Calculated properties

Within scalar-relativistic r²SCAN, an isolated system of one neutral chlorine atom and one neutral cadmium atom (Φ = V/VC, with VC the bare-nucleus Coulomb repulsion, lowest electronic state found) (remark: not checked against measurements) is found to have a screening function at an interatomic distance of 2.2 Å of -0.000383.
Within scalar-relativistic r²SCAN, an isolated system of one neutral potassium atom and one neutral palladium atom (Φ = V/VC, with VC the bare-nucleus Coulomb repulsion, lowest electronic state found) (remark: not checked against measurements) is found to have a screening function at an interatomic distance of 1.2 Å of 0.00445, a screening function at an interatomic distance of 1.3 Å of 0.00305, a screening function at an interatomic distance of 1.4 Å of 0.00203, a screening function at an interatomic distance of 1.5 Å of 0.00130, a screening function at an interatomic distance of 1.6 Å of 0.000794 and a screening function at an interatomic distance of 1.8 Å of 0.000204.
Within scalar-relativistic r²SCAN, an isolated system of one neutral manganese atom and one neutral iridium atom (Φ = V/VC, with VC the bare-nucleus Coulomb repulsion, lowest electronic state found) (remark: not checked against measurements; lacks spin-orbit coupling, which matters here) is found to have a screening function at an interatomic distance of 1 Å of 0.00492, a screening function at an interatomic distance of 1.1 Å of 0.00321, a screening function at an interatomic distance of 1.2 Å of 0.00205, a screening function at an interatomic distance of 1.3 Å of 0.00126, a screening function at an interatomic distance of 1.4 Å of 0.000748 and a screening function at an interatomic distance of 1.5 Å of 0.000419.
Within scalar-relativistic r²SCAN, an isolated system of one neutral rubidium atom and one neutral thallium atom (Φ = V/VC, with VC the bare-nucleus Coulomb repulsion, lowest electronic state found) (remark: not checked against measurements) is found to have a screening function at an interatomic distance of 0.8 Å of 0.0127, a screening function at an interatomic distance of 0.9 Å of 0.00887 and a screening function at an interatomic distance of 1 Å of 0.00624.
an isolated system of one neutral zinc atom and one neutral zirconium atom (Φ = V/VC, with VC the bare-nucleus Coulomb repulsion, lowest electronic state found) was studied in scalar-relativistic r²SCAN (remark: not checked against measurements), where its screening function at an interatomic distance of 0.3 Å equals 0.134, its screening function at an interatomic distance of 0.35 Å equals 0.105, its screening function at an interatomic distance of 0.4 Å equals 0.0839, its screening function at an interatomic distance of 0.45 Å equals 0.0671, its screening function at an interatomic distance of 0.5 Å equals 0.0547 and its screening function at an interatomic distance of 0.6 Å equals 0.0363.
Within scalar-relativistic r²SCAN, an isolated system of one neutral fluorine atom and one neutral indium atom (Φ = V/VC, with VC the bare-nucleus Coulomb repulsion, lowest electronic state found) (remark: not checked against measurements) is found to have a screening function at an interatomic distance of 0.5 Å of 0.0696, a screening function at an interatomic distance of 0.6 Å of 0.0466, a screening function at an interatomic distance of 0.7 Å of 0.0319, a screening function at an interatomic distance of 0.8 Å of 0.0223, a screening function at an interatomic distance of 0.9 Å of 0.0158 and a screening function at an interatomic distance of 1 Å of 0.0111.
Within scalar-relativistic r²SCAN, an isolated system of one neutral copper atom and one neutral arsenic atom (Φ = V/VC, with VC the bare-nucleus Coulomb repulsion, lowest electronic state found) (remark: not checked against measurements) is found to have a screening function at an interatomic distance of 2 Å of -0.000310.
Within scalar-relativistic r²SCAN, an isolated system of one neutral hydrogen atom and one neutral silicon atom (Φ = V/VC, with VC the bare-nucleus Coulomb repulsion, lowest electronic state found) (remark: not checked against measurements) is found to have a screening function at an interatomic distance of 1.2 Å of -0.0107.
Within scalar-relativistic r²SCAN, an isolated pair of neutral Os atoms (lowest electronic state found, the interaction energy over the bare nuclei's repulsion) (remark: not checked against measurements) is found to have a screening function at an interatomic distance of 0.45 Å of 0.0411, a screening function at an interatomic distance of 0.5 Å of 0.0321, a screening function at an interatomic distance of 0.6 Å of 0.0194, a screening function at an interatomic distance of 0.7 Å of 0.0124, a screening function at an interatomic distance of 0.8 Å of 0.00806 and a screening function at an interatomic distance of 0.9 Å of 0.00530.
Within scalar-relativistic r²SCAN, an isolated system of one neutral barium atom and one neutral lutetium atom (Φ = V/VC, with VC the bare-nucleus Coulomb repulsion, lowest electronic state found) (remark: not checked against measurements) is found to have a screening function at an interatomic distance of 1.5 Å of 0.00107, a screening function at an interatomic distance of 1.6 Å of 0.000785, a screening function at an interatomic distance of 1.8 Å of 0.000413, a screening function at an interatomic distance of 2 Å of 0.000210, a screening function at an interatomic distance of 2.2 Å of 9.67e-05 and a screening function at an interatomic distance of 2.4 Å of 2.74e-05.
an isolated system of one neutral neon atom and one neutral tantalum atom (Φ = V/VC, with VC the bare-nucleus Coulomb repulsion, lowest electronic state found) was studied in scalar-relativistic r²SCAN (remark: not checked against measurements), where its screening function at an interatomic distance of 0.25 Å equals 0.166, its screening function at an interatomic distance of 0.3 Å equals 0.128, its screening function at an interatomic distance of 0.35 Å equals 0.0991, its screening function at an interatomic distance of 0.4 Å equals 0.0780, its screening function at an interatomic distance of 0.45 Å equals 0.0624 and its screening function at an interatomic distance of 0.5 Å equals 0.0504.
an isolated pair of neutral Li and V atoms (lowest electronic state found, the interaction energy over the bare nuclei's repulsion) was studied in scalar-relativistic r²SCAN (remark: not checked against measurements; r2SCAN's free V atom has a configuration that isn't the lowest in CCSD(T)), where its screening function at an interatomic distance of 0.5 Å equals 0.0930, its screening function at an interatomic distance of 0.6 Å equals 0.0672, its screening function at an interatomic distance of 0.7 Å equals 0.0492, its screening function at an interatomic distance of 0.8 Å equals 0.0355, its screening function at an interatomic distance of 0.9 Å equals 0.0252 and its screening function at an interatomic distance of 1 Å equals 0.0180.
Within scalar-relativistic r²SCAN, an isolated system of one neutral titanium atom and one neutral iridium atom (Φ = V/VC, with VC the bare-nucleus Coulomb repulsion, lowest electronic state found) (remark: not checked against measurements) is found to have a screening function at an interatomic distance of 0.7 Å of 0.0195, a screening function at an interatomic distance of 0.8 Å of 0.0127 and a screening function at an interatomic distance of 0.9 Å of 0.00827.
Within scalar-relativistic r²SCAN, an isolated system of one neutral titanium atom and one neutral hafnium atom (Φ = V/VC, with VC the bare-nucleus Coulomb repulsion, lowest electronic state found) (remark: not checked against measurements; r2SCAN's free Ti atom has a configuration that isn't the lowest in CCSD(T); lacks spin-orbit coupling, which matters here) is found to have a screening function at an interatomic distance of 1.6 Å of 0.000315, a screening function at an interatomic distance of 1.8 Å of -1.17e-05 and a screening function at an interatomic distance of 2 Å of -0.000138.
an isolated pair of neutral Cl and Se atoms (lowest electronic state found, the interaction energy over the bare nuclei's repulsion) was studied in scalar-relativistic r²SCAN (remark: not checked against measurements), where its screening function at an interatomic distance of 0.5 Å equals 0.0684, its screening function at an interatomic distance of 0.6 Å equals 0.0452, its screening function at an interatomic distance of 0.7 Å equals 0.0314, its screening function at an interatomic distance of 0.8 Å equals 0.0229, its screening function at an interatomic distance of 0.9 Å equals 0.0170 and its screening function at an interatomic distance of 1 Å equals 0.0125.
an isolated system of one neutral carbon atom and one neutral chlorine atom (Φ = V/VC, with VC the bare-nucleus Coulomb repulsion, lowest electronic state found) was studied in scalar-relativistic r²SCAN (remark: not checked against measurements), where its screening function at an interatomic distance of 1.4 Å equals -0.00297.
Within scalar-relativistic r²SCAN, an isolated system of one neutral xenon atom and one neutral lead atom (Φ = V/VC, with VC the bare-nucleus Coulomb repulsion, lowest electronic state found) (remark: not checked against measurements) is found to have a screening function at an interatomic distance of 0.4 Å of 0.0586, a screening function at an interatomic distance of 0.45 Å of 0.0464, a screening function at an interatomic distance of 0.5 Å of 0.0375, a screening function at an interatomic distance of 0.6 Å of 0.0253, a screening function at an interatomic distance of 0.7 Å of 0.0173 and a screening function at an interatomic distance of 0.8 Å of 0.0122.
Within scalar-relativistic r²SCAN, an isolated pair of neutral N and Se atoms (lowest electronic state found, the interaction energy over the bare nuclei's repulsion) (remark: not checked against measurements) is found to have a screening function at an interatomic distance of 0.4 Å of 0.111, a screening function at an interatomic distance of 0.45 Å of 0.0897, a screening function at an interatomic distance of 0.5 Å of 0.0730, a screening function at an interatomic distance of 0.6 Å of 0.0502, a screening function at an interatomic distance of 0.7 Å of 0.0355 and a screening function at an interatomic distance of 0.8 Å of 0.0248.
an isolated system of one neutral argon atom and one neutral cobalt atom (Φ = V/VC, with VC the bare-nucleus Coulomb repulsion, lowest electronic state found) was studied in scalar-relativistic r²SCAN (remark: not checked against measurements; r2SCAN's free Co atom has a configuration that isn't the lowest in CCSD(T)), where its screening function at an interatomic distance of 2.4 Å equals 4.31e-05, its screening function at an interatomic distance of 2.6 Å equals 1.71e-05 and its screening function at an interatomic distance of 2.8 Å equals 4.65e-06.
an isolated system of one neutral tellurium atom and one neutral rhenium atom (Φ = V/VC, with VC the bare-nucleus Coulomb repulsion, lowest electronic state found) was studied in scalar-relativistic r²SCAN (remark: not checked against measurements), where its screening function at an interatomic distance of 0.9 Å equals 0.00772 and its screening function at an interatomic distance of 1 Å equals 0.00547.
Within scalar-relativistic r²SCAN, an isolated system of one neutral strontium atom and one neutral molybdenum atom (Φ = V/VC, with VC the bare-nucleus Coulomb repulsion, lowest electronic state found) (remark: not checked against measurements) is found to have a screening function at an interatomic distance of 2.4 Å of 5.83e-05, a screening function at an interatomic distance of 2.6 Å of 2.53e-05, a screening function at an interatomic distance of 2.8 Å of -1.26e-05 and a screening function at an interatomic distance of 3 Å of -5.31e-05.
an isolated system of one neutral beryllium atom and one neutral tin atom (Φ = V/VC, with VC the bare-nucleus Coulomb repulsion, lowest electronic state found) was studied in scalar-relativistic r²SCAN (remark: not checked against measurements), where its screening function at an interatomic distance of 0.4 Å equals 0.113, its screening function at an interatomic distance of 0.45 Å equals 0.0939, its screening function at an interatomic distance of 0.5 Å equals 0.0796, its screening function at an interatomic distance of 0.6 Å equals 0.0572, its screening function at an interatomic distance of 0.7 Å equals 0.0401 and its screening function at an interatomic distance of 0.8 Å equals 0.0282.
Within scalar-relativistic r²SCAN, an isolated system of one neutral manganese atom and one neutral yttrium atom (Φ = V/VC, with VC the bare-nucleus Coulomb repulsion, lowest electronic state found) (remark: not checked against measurements) is found to have a screening function at an interatomic distance of 1.2 Å of 0.00317, a screening function at an interatomic distance of 1.3 Å of 0.00204, a screening function at an interatomic distance of 1.4 Å of 0.00128, a screening function at an interatomic distance of 1.5 Å of 0.000751, a screening function at an interatomic distance of 1.6 Å of 0.000410 and a screening function at an interatomic distance of 1.8 Å of 9.54e-05.
an isolated pair of neutral Be and Sr atoms (lowest electronic state found, the interaction energy over the bare nuclei's repulsion) was studied in scalar-relativistic r²SCAN (remark: not checked against measurements), where its screening function at an interatomic distance of 0.8 Å equals 0.0346, its screening function at an interatomic distance of 0.9 Å equals 0.0260, its screening function at an interatomic distance of 1 Å equals 0.0194, its screening function at an interatomic distance of 1.1 Å equals 0.0144, its screening function at an interatomic distance of 1.2 Å equals 0.0107 and its screening function at an interatomic distance of 1.3 Å equals 0.00812.